Calculated properties

Bi substituting for Te (next to 3 Ti) in TiMoSe2Te2 [P3m1] (1 in 8) was studied in rev-vdW-DF2, where its density of states within about 0.4 eV of the Fermi level equals 0.464 states/eV per atom.

Within r2SCAN, the (112̄0) surface plane of InGa₃AlP₅ [R3m] (thickness t = 5.9 Å) is found to have a mean distance to the nearest neighbour of 2.354 Å, a distance between the film's outermost nuclei of 4.667 Å and a shortest distance between two atoms of 2.309 Å.

Within PBEsol, the (010) surface plane of TiGeSi [Fdd2] (thickness t = 8.6 Å) is found to have a density of states within about 0.2 eV of the Fermi level of 0.897 states/eV per atom.

Within WC, the (010) surface of MnP-type PdSi [Pnma] (6.9 Å film) (remark: doubtful) is found to have a density of states within about 0.2 eV of the Fermi level of 0.407 states/eV per atom.

Within PBE, In replacing Zn in Mg₄ZnO₅ [Immm] (1 of 5 replaced) (remark: doubtful: it includes the strain energy of another functional's geometry) is found to have a substitution energy of 2.68 eV.

Within PBEsol, W₂MoGe₆ [C222] is found to have a volume of 14.9 Å³ per atom.

Al replacing Hg in HgZnSe₂ [R3m] (-1% equibiaxial strain in (0001) ∥ cubic {111}, replacing 1 in every 7) was studied in PBEsol (remark: doubtful), where its substitution energy equals -0.90 eV.

Within rSCAN, the (112̄0) surface plane of CdSnAs₂ [R3̄m] (thickness t = 8.0 Å) is found to have a density of states within about 0.2 eV of the Fermi level of 0.437 states/eV per atom.

HfZr₃S₂Se₆ [Pm] was studied in PBE+D3(BJ), where its calculated widest gap near the Fermi level equals 0.206 eV and its calculated gap between filled and empty levels equals 0.206 eV.

A neutral Ga-site vacancy in In₂GaAs₃ [I4̄m2] (30-atom supercell, referenced to the pure elements) was studied in PET-OMAD-S (machine-learned potential), where its formation energy equals 3.01 eV.

W₃MoTe₇Se [Pm] was studied in LDA, where its calculated band gap equals 0.00 eV.

TiWAl₄ [Amm2] was studied in EAM (force field), where its bulk modulus equals 72 GPa.

PtNiSe₂ [R3m] was studied in LDA, where its density of states within about 0.2 eV of the Fermi level equals 0.578 states/eV per atom and its mean Fermi velocity equals 5.619 10⁵ m/s.

Within PBEsol, the (110) surface plane of B3 ZnO (thickness t = 8.0 Å) is found to have an ionization potential of 5.99 eV. When ZnO (P63mc) is measured, the ionisation energy is 8 eV (approximate).

Within AM05, the (001) surface plane of CaBi₂ [Cmcm] (thickness t = 4.5 Å) is found to have a surface energy of 0.54 J/m².

A neutral Hf vacancy in HfZrC2 [R-3m] (28-atom cell) was studied in PBE, where its density of states within about 0.4 eV of the Fermi level equals 0.298 states/eV per atom.